1. CsRb2Au3As2 in R-3m: PBEsol cell volume per atom 30 Å^3/atom